r2SCAN+rVV10 predicts that a free-standing (101) slab of tetragonal (P42/nmc) ZrO2 with 6 cation layers (indexed on a 3.6 × 3.6 × 5.2 Å cell, with 2 H2O taken up on each face per 45 Å² cell) (remark: not checked against measurements) has a separation of cation layers 1 and 2 (layer 1 outermost, mean of the two faces) of 3.037 Å, a separation of cation layers 2 and 3 (layer 1 outermost, mean of the two faces) of 2.980 Å and a separation of cation layers 3 and 4 (layer 1 outermost, mean of the two faces) of 2.975 Å.
HSE06-D3(BJ)//r2SCAN+rVV10 with a CCSD(T) cluster correction gives the etch step (*Si)3Si(OH) + HF(g) + HF(g) → (*Si)2SiF(OH) + *SiH + HF(g) (HF breaking the Si-Si back bond, with a second HF as the proton's relay) on OH-terminated Si(111) (one OH per top-layer Si) (1.15 nm² cell) (remark: r2SCAN+rVV10 missed its lab check on barriers) an E_a (from the adsorbed state) of 2.42 eV, a transition-state energy relative to the separated reactants of 1.01 eV and a reverse barrier height measured from the adsorbed product state of 1.93 eV.
r2SCAN+rVV10//rev-vdW-DF2 predicts that the reaction Ru(EtCp)(dmpd)* → Ru(dmpd)* + (EtCp)* on Ru(10-15) precovered with 11.8 H per nm² (1.69 nm² cell, dmpd: 2,4-dimethylpentadienyl) (remark: the same calculation in rev-vdW-DF2 missed its lab check on clean surfaces' barriers; the barrier may be far too high, as the path may not begin at the reactant's lowest pose; DFT didn't follow the whole path) has an activation barrier relative to the adsorbed reactant of 1.81 eV and an E_a,app (from the gas-phase reactant) of -1.49 eV.
r2SCAN gives Pt on Si's site near the interface of pseudomorphic Si0.75Ge0.25 on Si(001) (1.9 Å into the Si from interface 1, at a site bonded to 4 Si) (remark: one site in one model) a defect transition level (0/-1) above E_V of Si0.75Ge0.25 of 0.44 eV.
harmonic transition-state theory on rev-vdW-DF2 predicts that the reaction MoCp2Cl2* → Mo(cyclo[CCHCHCHCH])CpCl2* + H* on Mo(110) precovered with 11.4 H per nm² (1.75 nm² cell) (remark: this method missed its lab check on clean surfaces' barriers; any barrier to entering the layer is left out; may be too fast, as any rise to the separated fragments isn't counted) has a log10(reaction probability per collision from the gas) at 300 °C, site blocking by the layer ignored of 0.0.
HSE06 on r2SCAN geometries predicts that an In atom (bonded to 6 O; 3.49 Å from the defect) at an O vacancy (charge 0; the missing O was bonded to 1 In, 1 Ga and 2 Zn; nearest metals Ga at 1.7 Å, Zn at 2.0 Å, In at 2.4 Å, Zn at 2.5 Å and Ga at 3.2 Å) in non-crystalline In–Ga–Zn oxide with [In]:[Ga]:[Zn] = 3:2:1 (remark: such values missed their lab check, which had only other elements; a learned potential made the glass) has a C_Q (e²qQ/h) of ¹¹⁵In of 105 MHz.
DD-r2SCAN gives Zr incorporated on the Al sublattice paired with Ca incorporated on the Al sublattice in AlN (in its lowest form at each charge) (remark: not checked against measurements) a relaxation volume in charge state +1 with the Fermi level at the valence band maximum of 20.1 Å^3, a relaxation volume (charge state +1, electron reservoir at the CBM) of 27.1 Å^3, a dΔE_f/dε for (001) in-plane biaxial strain (positive in tension), q = +1, ε_F = 0 at the VBM of -437 meV/%, a dE_f/dε for uniaxial stress ∥ [100] (ε > 0 in tension, q = +1, E_F = E_VBM, min. over orientations) of -174 meV/% and an upper limit over orientations of the formation energy vs. tensile strain slope, uniaxial stress along [100], charge +1, Fermi energy at the valence band edge of -143 meV/%.
r2SCAN+rVV10 predicts that the band of the umbrella of CH3 bonded to N (6 modes per cell) at the reacting site after the step Zn-O-H* + Hf(NMe2)4 → Zn-O-Hf(NMe2)3* + HNMe2 (earlier: ZnMe2 binds at O-H and loses Me as CH4, then H2O replaces the grafted group's Me with OH, releasing CH4) on α-cristobalite SiO2(101) surface with 4.9 single silanol groups per nm² (1.6 nm² cell) (remark: not checked against measurements; the product may have lower forms) has a surface-normal component of the infrared intensity per cell of 3.0 km/mol.